Calculated properties

tetragonal CuZn2O3 [P-4m2, #115] was studied in DFT (r2SCAN), where its maximum local magnetic moment equals 0.60 Bohr magnetons, its net magnetization equals 0.00 T and its min(E_non-FM) − EFM equals -25 meV per magnetic atom.
SnW2O7 [P2/c] was studied in hybrid DFT (HSE06), where its theoretical minimum direct band gap equals 2.53 eV, its theoretical band gap including spin-orbit coupling equals 2.41 eV, its density equals 7.37 g/cm³ and its E_compound − E_competing phases equals 16 meV per atom.
Within r2SCAN+rVV10, rhombohedral TaSb25Se40 [R3, #146] is found to have a formation energy from the elements of -0.25 eV per atom.
tetragonal Ti4MnIn2Al [P4/mmm, #123] was studied in DFT (r2SCAN), where its modulus of rigidity (G) equals 71 GPa and its modulus of elasticity in tension equals 173 GPa.
Within DFT (r2SCAN), the (331) facet of cubic Co3Si [Fm-3m, #225] is found to have a work function of 4.88 eV.
Within DFT (r2SCAN), orthorhombic ZnIrMoS4 [Imm2, #44] is found to have a maximum local magnetic moment of 1.42 Bohr magnetons and a net magnetization of 0.00 T.
The (100) surface of rock-salt SnSe [Fm-3m] was studied in r2SCAN+rVV10, where its surface energy equals 0.34 J m⁻².
rhombohedral Gd3TiO6 [R3, #146] was studied in r2SCAN+U, where its density equals 7.35 g/cm³ and its E_compound − E_competing phases equals 102 meV per atom.
rhombohedral Hg2GeBi4 [R-3m, #166] was studied in r2SCAN+rVV10, where its density equals 9.94 g/cm³, its E_compound − E_competing phases equals 56 meV per atom, its crystal binding energy relative to isolated atoms equals 2.19 eV per atom and its DOS at the Fermi level equals 0.25 per eV per atom.
Within DFT (r2SCAN), α-TeO2 [P41212, #92] is found to have a density of 5.86 g/cm³, an E_compound − E_competing phases of -63 meV per atom and a crystal binding energy relative to isolated atoms of 3.71 eV per atom. As measured, it has a density of 5.99 g/cm³ (paratellurite, 298 K) and a cohesive energy of 3.57 eV per atom (heats of formation).
orthorhombic CoMoTeO6 [P21212, #18] was studied in r2SCAN+U+rVV10, where its theoretical minimum direct band gap equals 3.00 eV.
Within r2SCAN+U+rVV10, hexagonal HoCoFeCl7 [P63mc, #186] is found to have a formation energy from the elements of -1.52 eV per atom.
Within r2SCAN+rVV10, Pb3S [I4/mmm] is found to have a volume per atom of 29.8 Å3/atom.
monoclinic CsBeVS3 [C2/m, #12] was studied in DFT (r2SCAN), where its theoretical minimum direct band gap equals 0.73 eV.
Within r2SCAN+rVV10, triclinic WNi3P4 [P-1, #2] is found to have a net spin moment of 0.00 μ_B/atom.
The (140) surface of BNO4 [Pbcm] was studied in r2SCAN+rVV10, where its surface energy equals 0.15 J m⁻².